First-principles data

crystal	case	theory	remark	adsorption energy, negative when adsorption is favourable [eV]
Zr(NEtMe)4 adsorbed on α-quartz SiO2(0001) with 9.7 geminal silanols per nm²	adsorbed as the whole molecule, 0.70 per square nanometre	HSE06-D3//r2SCAN+rVV10	the same calculation in r2SCAN+rVV10 missed its lab check; at best metastable, as a reacted form is lower in r2SCAN+rVV10	-0.84
SiMe3Cl adsorbed on Si(110), with one H on each top Si atom	adsorbed as the whole molecule, 0.80 per square nanometre	HSE06-D3//r2SCAN+rVV10	not checked against measurements	-0.40